{"compound": "Mo", "space_group": "Im-3m, no. 229", "system": "aluminum as a solute on the (110) face, unreconstructed vicinal (5 4 -1) surface, steps along [1-11], terrace width 11.5 Å, one Al atom per 8.1 Å of step length", "method": "RPBE on rescaled PBEsol geometries", "remark": "not checked against measurements; the binding is too near zero to tell its sign", "terrace-to-step segregation energy (lowest-energy site on each, positive for enrichment at steps) [eV]": 0.05, "shift in step-edge energy per unit length for terrace-to-step transfer of aluminum [meV/Å]": -6, "log10 of the step-to-terrace site occupancy ratio (most stable site of each, dilute Boltzmann estimate at 25 °C)": 0.8, "log10 of the step-to-terrace site occupancy ratio (most stable site of each, dilute Boltzmann estimate at 200 °C)": 0.5, "log10 of the step-to-terrace site occupancy ratio (most stable site of each, dilute Boltzmann estimate at 400 °C)": 0.4}
{"compound": "Cu", "space_group": "Fm-3m, no. 225", "system": "aluminum as a solute on the (100) face, unreconstructed vicinal (9 -1 1) surface, steps along [011], terrace width 11.4 Å, one Al atom per 7.6 Å of step length", "method": "r2SCAN+rVV10 on rescaled PBEsol geometries", "remark": "not checked against measurements; the binding is too near zero to tell its sign", "terrace-to-step segregation energy (lowest-energy site on each, positive for enrichment at steps) [eV]": 0.02, "shift in step-edge energy per unit length for terrace-to-step transfer of aluminum [meV/Å]": -2, "log10 of the step-to-terrace site occupancy ratio (most stable site of each, dilute Boltzmann estimate at 25 °C)": 0.3, "log10 of the step-to-terrace site occupancy ratio (most stable site of each, dilute Boltzmann estimate at 200 °C)": 0.2, "log10 of the step-to-terrace site occupancy ratio (most stable site of each, dilute Boltzmann estimate at 400 °C)": 0.1}
{"compound": "Ru", "space_group": "P63/mmc, no. 194", "system": "molybdenum as a solute on the (0001) face, close-packed B step with a triangular microfacet, on unreconstructed stepped (01-19) with terraces averaging 10.5 Å wide between alternating A- and B-type steps, one Mo every 8.1 Å along the step", "method": "GGA-PBEsol", "remark": "not checked against measurements", "terrace-to-step segregation energy (lowest-energy site on each, positive for enrichment at steps) [eV]": 0.15, "shift in step-edge energy per unit length for terrace-to-step transfer of molybdenum [meV/Å]": -18, "log10 of the step-to-terrace site occupancy ratio (most stable site of each, dilute Boltzmann estimate at 25 °C)": 2.5, "log10 of the step-to-terrace site occupancy ratio (most stable site of each, dilute Boltzmann estimate at 200 °C)": 1.6, "log10 of the step-to-terrace site occupancy ratio (most stable site of each, dilute Boltzmann estimate at 400 °C)": 1.1}